First-principles data

Q: What does LAK on r2SCAN geometries give for SiGe (F-43m) with V on 6.25% of the Ge sites (1.5×10²¹ cm⁻³) (ordered alloy, periodic array of neutral dopants, at the undoped r2SCAN lattice, no spin-orbit coupling) (remark: not checked against measurements)?
A: The mean energy of the majority-spin V d level in the conduction band (above the valence band edge) is 1.51 eV, the bottom of the majority-spin V d level in the conduction band (above the valence band edge) is 1.20 eV, the top of the majority-spin V d level in the conduction band (above the valence band edge) is 2.20 eV, the filling of the majority-spin V d level in the conduction band is 0.0 % and the share on V of the majority-spin V d level in the conduction band is 58 %.